Calculated properties

the Rh(211) surface reaction Cp + O → cyclo[CCHCHCHCH] + OH (all species adsorbed) was studied in RPBE//rev-vdW-DF2, where its E_TS − E_IS, with the reactants adsorbed separately as the initial state equals 1.58 eV.

Within rev-vdW-DF2, the reaction Ru(C2H5)Cp(CO)2* + H* → Ru(C2H5)(CO)2* + CpH* on Ru(0001) precovered with 7.5 H per nm² (1.59 nm² cell) (remark: this method missed its lab check on clean surfaces' barriers; a lower path, on which other bonds change too, may exist; DFT didn't follow the whole path) is found to have an E_TS − E_IS, with the reactants adsorbed separately as the initial state of 1.60 eV.

the reaction Si2H6* + Br* → SiH3SiH2* + HBr* on Si-terminated hexagonal MoSi2(10-11) was studied in rev-vdW-DF2 (remark: this method missed its lab check; the surface itself rearranges), where its E_TS − E_IS, with the reactants adsorbed separately as the initial state equals 1.62 eV.

the reaction MoH2Cp2* + H* → MoH2(Cp)* + CpH* on Mo(110) was studied in rev-vdW-DF2 (remark: this method missed its lab check; the saddle is only one stage's, and another may be higher; a lower minimum lies just before the saddle; DFT didn't follow the whole path; the top lies below the separated reactants or products), where its E_TS − E_IS, with the reactants adsorbed separately as the initial state equals -0.38 eV.

the reaction TiI4* + Si* → TiI3* + SiI* on Si-terminated C54-TiSi2(111) precovered with 8.8 Si per nm² (1.36 nm² cell) was studied in RPBE//rev-vdW-DF2, where its E_TS − E_IS, with the reactants adsorbed separately as the initial state equals 0.75 eV and its transition-state destabilization relative to the clean surface, both energies referenced to the gas (positive = less stable) equals 1.04 eV.

the elementary step TiBr4* + AlCl3* → AlBrCl3* + TiBr3* on Al-terminated Al3Ti(110) was studied in rev-vdW-DF2 (remark: this method missed its lab check; the program warned about an electronic state; close to its periodic image, so may depend on the cell's size), where its E_TS − E_IS, with the reactants adsorbed separately as the initial state equals 0.98 eV.

the reaction CH3NC(CH3)NCHO* + O* → CH3NC(CH3)NCO* + OH* on Cu(111) was studied in RPBE//rev-vdW-DF2, where its E_TS − E_IS, with the reactants adsorbed separately as the initial state equals 1.53 eV.

the reaction H2* + Cl* → HCl* + H* on Si-terminated tetragonal WSi2(112) was studied in rev-vdW-DF2 (remark: this method missed its lab check), where its E_TS − E_IS, with the reactants adsorbed separately as the initial state equals 1.19 eV.

the reaction Co(Cp)* + H* → Co* + CpH* on Co/Si-terminated CoSi(100) was studied in optB88-vdW//rev-vdW-DF2 (remark: the same calculation in rev-vdW-DF2 missed its lab check; the saddle is only one stage's, and another may be higher; DFT didn't follow the whole path), where its E_TS − E_IS, with the reactants adsorbed separately as the initial state equals 3.05 eV.

Within RPBE//rev-vdW-DF2, the elementary step IrCl(CO)3* + Al* → Ir(CO)3* + AlCl* on Ir(111) is found to have an E_TS − E_IS, with the reactants adsorbed separately as the initial state of 0.09 eV.